First-principles data

AuCuRb2Se2 in C2/m, +2% [001] uniaxial strain / PBEsol (remark: without LO-TO splitting) / maximum zone-center phonon frequency (no LO-TO splitting) 314 cm⁻¹
Br4Cs3Rb in Cmmm / r2SCAN / calculated direct gap E_g,dir 4.860 eV
CuIr2 in I4/mmm / r2SCAN / mean atomic volume 13.5 Å³/atom
Bi3CuO6 in P2/m / MACE-MPA-0 (machine-learned potential) / lowest zone-center optical phonon frequency (negative if imaginary) 49.90 cm⁻¹
IrPt10Rh in I4/mmm, biaxially strained by +3% in the (001) plane / r2SCAN (remark: without LO-TO splitting) / maximum zone-center phonon frequency (no LO-TO splitting) 197 cm⁻¹
CdMgO3Zn in P3m1, pressurized to 10 GPa / mBJ / calculated bandgap energy 2.22 eV
GeHfO8Pb2 in Cmm2 / r2SCAN / calculated bandgap energy 0.73 eV
Cd4HgSSe4 in Imm2 / PET-OMAD-S (machine-learned potential) / G_VRH 14.62 GPa / aggregate Young's modulus Y (VRH) 40.15 GPa / VRH Poisson's ratio 0.373 / polycrystalline longitudinal elastic wave velocity v_l 3.463 km s⁻¹ / polycrystalline shear wave velocity 1.559 km s⁻¹ / Debye characteristic temperature from elastic data 173.3 K
Au4Pt5 in I4/mmm / BEEF-vdW / ΔH_f 0.05 eV atom⁻¹
La3NiO in Pm-3m / SG4 / electronic DOS in a window of about ±0.2 eV centered on the Fermi energy 1.280 states/eV per atom
STe in P63/mmc / PET-MAD-S 1.6 (machine-learned potential) (remark: doubtful: it relaxed to a cell whose proportions differ from the given one's by over 8%) / mean atomic volume 23.6 Å³/atom
HfNb in Fd-3m / PBEsol+DMFT / largest lasting magnetic moment of any d shell in the paramagnetic regime 0.169 μB / maximum instantaneous local moment of a d shell 1.761 μB / mass enhancement m*/m 1.068
Cu2MgO3SeSi in Cm / PBEsol (remark: without LO-TO splitting) / maximum zone-center phonon frequency (no LO-TO splitting) 895 cm⁻¹
Ge3Pt6Si in C2/m / PET-OMAD-S (machine-learned potential) (remark: without LO-TO splitting) / maximum zone-center phonon frequency (no LO-TO splitting) 277 cm⁻¹
Mo2Si4TaTi in Pm / PBEsol / compression modulus 204 GPa
Au4LiY in R3m / PBEsol / ρ(300 K) 66.1 μΩ-cm